First-principles data

* amorphous Al2O3 with 7.2 OH per 100 Å² of surface, H2 adsorbed on a full inhibitor layer of 2,2,6,6-tetramethyl-3,5-heptanedione (enol) (bound by Hthd + OH* → C11H19O2* + H2O; 1.8 per nm²), 1.11 nm² of surface per supercell: r2SCAN+rVV10 (remark: one patch of a glass that a learned potential made; the slab has a lower form) shortest hydrogen–aluminum distance, from the molecule to the surface 3.16 Å, Bader charge of the adsorbate 0.00 e